DD-PBE0 on HSE06 geometries predicts that a missing N atom adjacent to a Li-on-Al substitution in wurtzite AlN (-2 charge state, S = 1/2, symmetry close to Cs) has a total aluminum spin population of 0.70 electrons, a total lithium spin population of 0.02 electrons and a total nitrogen spin population of 0.28 electrons. PBEsol on HSE06 geometries predicts that a Cl-on-O substitution adjacent to a Cl-on-O substitution in α-Al2O3 (R-3c) (+1 charge state, S = 1/2, symmetry close to C1) (remark: this charge is never the stable one) has a total aluminum spin population of 0.53 electrons, a total chlorine spin population of 0.00 electrons and a total oxygen spin population of 0.46 electrons. DFT-HSE06 predicts that a F-on-O substitution adjacent to an Al-on-Hf substitution in ferroelectric orthorhombic HfO2 (net charge +1, electron spin 1/2, host O site with 3 bonds to Hf averaging 2.10 Å, symmetry close to C1) (remark: a lower, rearranged state exists; the electron may be partly the host's own) has a total aluminum spin population of -0.01 electrons, a total fluorine spin population of 0.00 electrons, a total hafnium spin population of -0.01 electrons and a total oxygen spin population of 1.03 electrons. DD-PBE0 on HSE06 geometries predicts that Al on Y's site next to Al on Y's site in cubic Y2O3 (Ia-3) (charge -1, spin 1/2, on the Y site with 6 O at a mean 2.28 Å and the Y site with 6 O at a mean 2.28 Å, about C1 symmetry) has a total aluminum spin population of 0.01 electrons, a total oxygen spin population of 0.38 electrons and a total yttrium spin population of 0.62 electrons.